RPBE//r2SCAN+rVV10 run on hydroxylated α-Al₂O₃(0001) with 15.3 bridging OH/nm², reaction O-H* + Sb(OEt)3 → O-Sb(OEt)2* + EtOH (first ligand exchange), 1.37 nm² surface cell (remark: r2SCAN+rVV10 missed its lab check on barriers) finished: activation barrier (largest rise from a minimum to a saddle) = 0.81 eV, transition-state energy (relative to the separated reactants) = 1.03 eV, reverse barrier (largest rise from a minimum to a saddle) = 0.01 eV, overall barrier (largest rise from any state to a later one, desorption included) = 1.03 eV
HISS run on zinc-blende ZnSe (space group F-43m), P on Se's site, net spin 1 μB at charge 0 and 0 μB at charge -1 (remark: such barriers missed their lab check, and real ones can be far lower) finished: classical capture barrier from the configuration-coordinate curves (electron capture at charge 0) = 0.76 eV
PBE0-D3(BJ)/SMD//B3LYP-D4 run on aqueous cleavage of the Hf-N bond of Hf(NH2)3-NHHf(NH2)3 (a cluster model of a nitrogen-rich nitride of Hf) by OH⁻, microsolvated by 3 additional H2O, c(etchant) = 1 mol/L, bond hydrolysis (remark: this method missed its lab check; the change with temperature is unreliable; the metal has fewer neighbors than in many solids, so may react far more easily than its film; the metal may hold too few waters; ωB97M-V's barriers on metals are below measured ones; forms with a further bridge, which can be much lower, were left out) finished: log10 of the Eyring rate per bond in s⁻¹ (80 °C, 1 mol/L of etchant) = 5.6
PBEsol on HSE06 geometries run on HZO (space group Pc, No. 7), Si–Si complex (Si(Hf)–Si(Hf)), polar orthorhombic phase, Hf and Zr in alternate (001) planes, charge +1, spin 1/2, about C1 symmetry, nucleus: Zr with 7 O at 2.05 to 2.66 Å, 2.66 Å from the atom with the most spin (remark: a lower, rearranged state exists; the isotropic part is numerically unsure by about 3 MHz; the isotropic part lacks core polarization) finished: isotropic ⁹¹Zr hyperfine coupling a = 2.17 MHz
HSE06 run on an O vacancy near the interface of Al2SiO5 on GaN(0001), 2.6 Å into the amorphous Al2SiO5 from interface 1, the Ga face, (0001), of GaN against Al2SiO5, at a site bonded to 2 Si (remark: one site in one model; a nearby site is lower; a lower state of another sort isn't counted; includes a wider rearrangement of the stack; not converged with the cell's size; a lower structure may be missing; this method missed its lab check; includes rebonding) finished: mass-weighted displacement ΔQ between the charge states (+2/0) = 18.0 amu^½ Å
RPBE at r2SCAN's lattice run on monoclinic HfO2 (space group P21/c), Ti on Hf's site next to interstitial O, charge +1, C1 symmetry, local vibrational mode: the only one, mainly a stretch of O-O (remark: its lab check passed, but had no case like this) finished: harmonic wavenumber = 912 cm-1
r2SCAN run on amorphous In-Ga-Zn oxide (In:Ga:Zn = 1:3:2), In atom (neighbours O at 2.10, 2.12, 2.15 and 2.21 Å; H at 1.80 Å; nearest metal Zn at 3.03 Å; 1.8 Å from the defect) at an O vacancy with one H 2.4 Å away (charge 0; as H on metal; the missing O was bonded to 2 In, 1 Ga and 1 Zn; the metals nearest to the vacant site are In at 2.0 Å, In at 2.1 Å, Ga at 2.2 Å, Zn at 2.5 Å and Zn at 3.6 Å) (remark: a learned potential made the glass; this form is never the stable one in HSE06) finished: net s spin on the atom (in its PAW sphere) = 0.003 electrons, net p spin on the atom (in its PAW sphere) = 0.007 electrons, net d spin on the atom (in its PAW sphere) = 0.002 electrons
LDA on r2SCAN+rVV10 geometries run on a shorted capacitor of polar (Pca21) Hf0.5Zr0.5O2 (001) between Ti-ended TiN(111) electrodes, 8 cation planes thick, ordered alloy, rock-salt TiN strained to fit the film, abrupt single-domain model, polarization counted from cubic fluorite, with 1 O added for each outermost cation at its top interface, polarized away from the top interface (remark: not checked against measurements; the film became distorted at an interface) finished: out-of-plane electric field in the film (negative if it opposes the polarization) = -6.0 MV/cm